We ran DFT (PBEsol) on the (100) In2Sn5 surface (space group Immm) (d_slab = 6.7 Å) (remark: doubtful: the cells may differ in a second way, such as a distortion that only some of them made, so their differences needn't come from the stated change) and found that its surface energy is 0.35 J m⁻².